First-principles data

## SiO<sub>2</sub>/Si(001), Si dangling bond (backed by three Si, a centre of the Pb family) near the interface, z = 1.0 Å into Si, with z = 0 at interface 1
TASK results
remark: one site in one model; shallow levels aren't counted
stable charge with the Fermi level at the VBM of Si: 0.00 e
stable charge with the Fermi level at the CBM of Si: -1 e